Simulation summary

1. Hf6Ga2N (Fm-3m, cubic): r²SCAN atomic volume 18 A^3/atom
2. Ba2IrAgN (P4/mmm): r2SCAN+D3(BJ)-ATM+SOC D(E) averaged from about 0.4 eV below to about 0.4 eV above E_F 0.374 states/eV per atom